First-principles data

(101) intermetallic Na₂Au surface in #140, t_film = 4.3 Å by PET-OMAD-S (machine-learned potential) => specific surface energy 0.40 J m-2
Ga₂Al₂SiO₈ in #8, N at the O position (next to 2 Al and 1 Si), 6.25% N doping by HSE06@PBE => calculated max. energy gap near EF 3.094 eV, calculated highest occupied to lowest unoccupied eigenvalue gap 3.094 eV, M_tot per cell 1 Bohr magnetons, maximum local spin moment 0.280 Bohr magnetons
hcp Ru in P63/mmc, (10-10) surface, 11.8 Å film by DFT-PBE => average nearest-neighbor distance ⟨dNN⟩ 2.638 Å, extent of the slab's atomic coordinates along the surface normal 9.996 Å, minimum distance between any two atoms 2.622 Å
ordered Ge₁.₅Si₁.₅N₄ in #9, B at the Ge position (site 1 of 3), 1 in every 6 substituted by DFT-PBE => ΔE_sub 0.64 eV
SiSn in P1, B substituting for Si (site 4 of 4), 1 in 16 by DFT-PBE => electronic density of states near the Fermi level (within about 0.4 eV) 0.121 states/eV per atom
(112̄0) Sn₃SSeTe surface in #156, t_film = 4.2 Å by DFT-PBEsol => electron affinity (EA) 3.67 eV
(100) ordered PbS₀.₅Se₀.₅ surface in #129, t_film = 8.6 Å by HSE06@PBE => electron affinity (EA) 3.23 eV
scheelite-type ZrSiO₄ by HSE06@PBE => calculated max. energy gap near EF 6.432 eV, calculated highest occupied to lowest unoccupied eigenvalue gap 6.432 eV; vs measured: ZrSiO4 (phase not stated): band gap 6.5 eV (approximate)
ordered NbAs₀.₂₅P₀.₇₅ in #9 by DFT-PBE => a 9.558 Å, b-axis length 9.557 Å, c-axis length 6.230 Å
(0001) β-Si₃N₄ surface in #176, t_film = 5.8 Å by PET-MAD-S 1.6 (machine-learned potential) => specific surface energy 2.89 J m-2; vs measured: Si3N4 (phase not stated): mean surface energy 1.8 J/m² (clean powder)
Ta2V2TeSe7, sheet by DFT-HSE06 => calculated band gap 0.00 eV
(100) ordered Ge₀.₂₅Si₀.₇₅ surface in #31, hydrogen-terminated film, 3.9 Å thick by SCAN => VBM depth below vacuum 5.79 eV
niobium titanium carbide NbTi₃C₄ in #166, P at the C position (next to 3 Nb and 3 Ti), 25% P doping by DFT-PBE => electronic density of states near the Fermi level (within about 0.4 eV) 0.345 states/eV per atom
Cd4S2TeSe in I-42m by DFT (LDA) => cell volume per atom 27.0 Å³/atom
L10 NiFe in P4/mmm, (110) surface, 7.1 Å film by CHGNet 0.3.0 (machine-learned potential) => specific surface energy 1.37 J m-2
Sc2CuAl in Fm-3m by DFT (LDA) => electronic density of states near the Fermi level (within about 0.4 eV) 0.833 states/eV per atom